Calculated properties

DFT (PBE) gives KCu₂Se₂ (I4/mmm) a density of 4.87 g/cm³, an energy above competing phases of -29 meV/atom, a cohesive energy of 3.17 eV/atom and a states at Fermi level of 0.57 per eV per atom.
DFT (r2SCAN) predicts that Pt2Pb3 (P63/mmc) has a density of 13.85 g/cm³, an energy above competing phases of -4 meV/atom, a cohesive energy of 4.23 eV/atom and a states at Fermi level of 0.38 per eV per atom.
DFT (r2SCAN) predicts that TlThN (P4/nmm) has a density of 10.51 g/cm³, an energy above competing phases of -113 meV/atom, a cohesive energy of 5.54 eV/atom and a states at Fermi level of 0.45 per eV per atom.
In experiments on CdCl2 (C19, R-3m), the density is 4.047 g/cm³. In experiments on CdCl2 (R-3m), the cohesive energy is 2.57 eV per atom (heats of formation). r2SCAN+rVV10 predicts that CdCl₂ (I4̄2d) has a density of 3.61 g/cm³, an energy above competing phases of 120 meV/atom and a cohesive energy of 2.63 eV/atom.
DFT (r2SCAN) predicts that MgPtAu (Pnma) has a density of 14.20 g/cm³, an energy above competing phases of 64 meV/atom, a cohesive energy of 4.19 eV/atom and a states at Fermi level of 0.33 per eV per atom.
DFT (r2SCAN) predicts that HfHg (P4/nmm) (NSP calculation) has a density of 14.69 g/cm³, a cohesive energy of 3.50 eV/atom and a states at Fermi level of 0.693 per eV per atom.
r2SCAN+rVV10 gives elpasolite Cs₂NaBiCl₆ a density of 3.78 g/cm³, an energy above competing phases of -12 meV/atom and a cohesive energy of 3.25 eV/atom.
DFT (r2SCAN) predicts that BaLa₂PtO₅ (P4/mbm) has a density of 8.08 g/cm³, an energy above competing phases of -41 meV/atom and a cohesive energy of 6.21 eV/atom.